First-principles data

[HSE06] HfNbInC [P-3m1], (11-20) surface, 4.8 Å film: density of states N(E) averaged over approximately E_F ± 0.2 eV = 0.513 states/eV per atom
[v2-sregTM] Mg₈Ag₂In [Imm2, no. 44], (010) surface, 7.1 Å thick layer: density of states N(E) averaged over approximately E_F ± 0.2 eV = 0.344 states/eV per atom
[LDA] Au₃In₅Sn, (010) film, thickness ≈ 14 Å, indexed as {110} in the underlying cubic cell, Al substituted for the outermost In: density of states N(E) averaged over approximately E_F ± 0.2 eV = 0.403 states/eV per atom
[HSE06] ordered YPt₂In₀.₅Ga₀.₅ [P3̄m1, no. 164], (101̄0) surface, 11.5 Å thick layer: density of states N(E) averaged over approximately E_F ± 0.2 eV = 0.410 states/eV per atom
[BEEF-vdW] NbRh₂Al, (110) film, ~8 Å thick: density of states N(E) averaged over approximately E_F ± 0.2 eV = 0.833 states/eV per atom
[r2SCAN] Sr3CaZn2 [P4/mmm]: density of states N(E) averaged over approximately E_F ± 0.2 eV = 0.827 states/eV per atom
[TM] Sc₃Zr [P6̄m2, no. 187], (112̄0) surface, 9.8 Å thick layer: density of states N(E) averaged over approximately E_F ± 0.2 eV = 1.754 states/eV per atom
[PBEsol] Sn₄PSe₃ [I4/mmm, no. 139], (100) surface, 5.8 Å thick layer (remark: doubtful): density of states N(E) averaged over approximately E_F ± 0.2 eV = 0.384 states/eV per atom
[BLYP] Zr₄Ta₂C₅ [C2/m, no. 12], (110) surface, 9.3 Å thick layer: density of states N(E) averaged over approximately E_F ± 0.2 eV = 0.542 states/eV per atom
[HSE06] CoNi [P3̄m1, no. 164], (101̄1) surface, 4.1 Å thick layer (remark: doubtful: the cells may be in different spin or electronic states, so their differences needn't come from the stated change): density of states N(E) averaged over approximately E_F ± 0.2 eV = 0.296 states/eV per atom, degree of spin polarisation around E_F = -21.86 %, highest spin magnetic moment among all atomic sites = 2.192 μB
[r2SCAN] MnPt₇Ge₂ [I4/mmm, no. 139], (100) surface, 3.9 Å thick layer (remark: doubtful): density of states N(E) averaged over approximately E_F ± 0.2 eV = 0.458 states/eV per atom
[PBEsol] SrZrPI [R3m], (11-20) surface, 6.1 Å film: density of states N(E) averaged over approximately E_F ± 0.2 eV = 0.671 states/eV per atom
[HSE06] TiV2C2 [R-3m], (11-20) surface, 8.8 Å film: density of states N(E) averaged over approximately E_F ± 0.2 eV = 0.372 states/eV per atom
[r²SCAN+SOC] Zr₂InN [Cmcm, no. 63], (001) surface, 9.2 Å thick layer: density of states N(E) averaged over approximately E_F ± 0.2 eV = 0.530 states/eV per atom
[r²SCAN+SOC] PdBiAs [P2₁3, no. 198], (001) surface, 9.5 Å thick layer: density of states N(E) averaged over approximately E_F ± 0.2 eV = 0.407 states/eV per atom
[HSE06+D3(BJ)] HfTaSe₂Te₂ [Cm, no. 8]: density of states N(E) averaged over approximately E_F ± 0.2 eV = 0.354 states/eV per atom
[HSE06] MgMnCu2S4 [I-42m], (100) surface, 13.3 Å film: density of states N(E) averaged over approximately E_F ± 0.2 eV = 0.184 states/eV per atom, degree of spin polarisation around E_F = 100 %, highest spin magnetic moment among all atomic sites = 4.268 μB
[HISS] Ta₅Nb₂Ni₆ [R3̄m, no. 166], (101̄1) surface, 4.2 Å thick layer: density of states N(E) averaged over approximately E_F ± 0.2 eV = 0.669 states/eV per atom
[rev-vdW-DF2] Ba₂Ca₃Ag₂ [C2/m, no. 12], (110) surface, 12.6 Å thick layer: density of states N(E) averaged over approximately E_F ± 0.2 eV = 0.897 states/eV per atom
[r²SCAN+SOC] Ta₄Nb₃ [R3̄m, no. 166], (0001) surface, 13.2 Å thick layer: density of states N(E) averaged over approximately E_F ± 0.2 eV = 1.184 states/eV per atom
[rev-vdW-DF2] Zr₃Rh₂PdAl₃ [P6̄2m, no. 189]: density of states N(E) averaged over approximately E_F ± 0.2 eV = 0.487 states/eV per atom
[HSE06] CaPdIn₂ [Cmcm, no. 63], (001) surface, 3.9 Å thick layer: density of states N(E) averaged over approximately E_F ± 0.2 eV = 0.798 states/eV per atom
[r²SCAN+SOC] RhCu₅ [Cmmm, no. 65], (100) surface, 5.5 Å thick layer: density of states N(E) averaged over approximately E_F ± 0.2 eV = 0.742 states/eV per atom
[HSE06] YbPtGe [Pnma, no. 62], (001) surface, 3.7 Å thick layer: density of states N(E) averaged over approximately E_F ± 0.2 eV = 0.335 states/eV per atom
[HSE12] NbTi₂C₃ [P3̄m1, no. 164]: density of states N(E) averaged over approximately E_F ± 0.2 eV = 0.194 states/eV per atom
[r2SCAN] Ba6PN2 [C2/m], (010) surface, 8.2 Å film: density of states N(E) averaged over approximately E_F ± 0.2 eV = 0.367 states/eV per atom
[PBEsol] MgLu₂Ge₂ [P4/mbm, no. 127], (100) surface, 14.1 Å thick layer: density of states N(E) averaged over approximately E_F ± 0.2 eV = 0.366 states/eV per atom
[LDA] Pu₂Pd₂In [P4/mbm, no. 127] (remark: not the ground state): density of states N(E) averaged over approximately E_F ± 0.2 eV = 3.459 states/eV per atom, degree of spin polarisation around E_F = 82.40 %, highest spin magnetic moment among all atomic sites = 4.753 μB
[AM05] potassium hexafluoroplatinate(V) (KPtF₆), (11-20) film, ca. 7 Å thick, outermost fluorine exchanged for nitrogen: density of states N(E) averaged over approximately E_F ± 0.2 eV = 0.559 states/eV per atom
[MGGAC] EuIr2Si2 [I4/mmm]: density of states N(E) averaged over approximately E_F ± 0.2 eV = 0.517 states/eV per atom, degree of spin polarisation around E_F = 43.25 %, highest spin magnetic moment among all atomic sites = 6.394 μB
[mBEEF] Y3Rh2Sn [P4/mmm], (101) surface, 9.7 Å film: density of states N(E) averaged over approximately E_F ± 0.2 eV = 0.567 states/eV per atom
[HSE06] NbWPd₂Si₂ [P2₁/m, no. 11], (010) surface, 7.4 Å thick layer: density of states N(E) averaged over approximately E_F ± 0.2 eV = 0.471 states/eV per atom